alpha-nickel(II) sulfide by hybrid DFT (HSE06) => formation energy -0.79 eV per atom [experimental value: formation enthalpy = -92.8 kJ/mol (NiAs type, 298 K)]
La3LuSe6 (#58) by r2SCAN+D4 => formation energy -2.31 eV per atom
NaLiHSiB3O8 (P21/c) by rev-vdW-DF2 => formation energy -2.44 eV per atom
bertrandite Be4Si2O7(OH)2 by DFT (r2SCAN) => formation energy -2.67 eV per atom